DFT results

Formula  Space group  Theory  Result
BaAg₂BS₄  I-42m, tetragonal  r²SCAN  electric field gradient V_zz at Ag 7.41 ×10²¹ V/m²; quadrupole asymmetry parameter for silver 0.00; electric field gradient V_zz at Ba -2.79 ×10²¹ V/m²; quadrupole asymmetry parameter for barium 0.00; magnitude of the Ba quadrupole coupling constant 15.9 MHz; highest Ba NQR frequency 7.96 MHz
Sr₃ScIn₁₂  P4/mmm, tetragonal  r²SCAN  electric field gradient V_zz at Sc -1.69 ×10²¹ V/m²; quadrupole asymmetry parameter for scandium 0.00; magnitude of the Sc quadrupole coupling constant 8.98 MHz; highest Sc NQR frequency 1.92 MHz
Zr₂TaFe  P4mm, tetragonal  r²SCAN  electric field gradient V_zz at Ta 14.7 ×10²¹ V/m²; quadrupole asymmetry parameter for tantalum 0.00; magnitude of the Ta quadrupole coupling constant 1127 MHz; highest Ta NQR frequency 241 MHz; electric field gradient V_zz at Fe -1.09 ×10²¹ V/m²; quadrupole asymmetry parameter for iron 0.00
Fe₅NiRh₆  Cmmm, orthorhombic  r²SCAN  electric field gradient V_zz at Ni 5.95 ×10²¹ V/m²; quadrupole asymmetry parameter for nickel 0.40; magnitude of the Ni quadrupole coupling constant 23.3 MHz; highest Ni NQR frequency 12.0 MHz
Nb₂Cr₄Zn₃C₃  C2/c, monoclinic  r²SCAN  electric field gradient V_zz at Nb 1.70 ×10²¹ V/m²; quadrupole asymmetry parameter for niobium 0.64; magnitude of the Nb quadrupole coupling constant 13.2 MHz; highest Nb NQR frequency 2.12 MHz
Zr3BS2  C2/m  r²SCAN  electric field gradient V_zz at B -0.03 ×10²¹ V/m²
AgZn₈Ga₅  I-4, tetragonal  r²SCAN  electric field gradient V_zz at Ag 2.47 ×10²¹ V/m²; quadrupole asymmetry parameter for silver 0.00
Hf₂Zr₄Sn₃C₃  C2/c, monoclinic  r²SCAN  electric field gradient V_zz at Hf 9.29 ×10²¹ V/m²; quadrupole asymmetry parameter for hafnium 0.02; magnitude of the Hf quadrupole coupling constant 757 MHz; highest Hf NQR frequency 162 MHz
KCo₂Se₃  P2₁/m, monoclinic  r²SCAN  electric field gradient V_zz at K -1.51 ×10²¹ V/m²; quadrupole asymmetry parameter for potassium 0.75; magnitude of the K quadrupole coupling constant 2.21 MHz; highest K NQR frequency 1.20 MHz
In₂WO₆  P4₂/mnm, tetragonal  r²SCAN  electric field gradient V_zz at In 4.00 ×10²¹ V/m²; quadrupole asymmetry parameter for indium 0.72; magnitude of the In quadrupole coupling constant 74.7 MHz; highest In NQR frequency 11.9 MHz; electric field gradient V_zz at W 11.1 ×10²¹ V/m²; quadrupole asymmetry parameter for tungsten 0.37
NaSb(CO₃)(SO₄)  P2₁, monoclinic  r²SCAN  electric field gradient V_zz at Na 0.59 ×10²¹ V/m²; quadrupole asymmetry parameter for sodium 0.66; magnitude of the Na quadrupole coupling constant 1.49 MHz; highest Na NQR frequency 0.799 MHz; electric field gradient V_zz at Sb -40.8 ×10²¹ V/m²; quadrupole asymmetry parameter for antimony 0.36
LiYbBi  Pnma, orthorhombic  r2SCAN+rVV10  electric field gradient V_zz at Li 0.03 ×10²¹ V/m²; electric field gradient V_zz at Bi 11.5 ×10²¹ V/m²; quadrupole asymmetry parameter for bismuth 0.35; magnitude of the Bi quadrupole coupling constant 118 MHz; highest Bi NQR frequency 19.4 MHz